Simulation summary

- Ag6CdIn (P4/mmm): r2SCAN E_f 0.0 eV/atom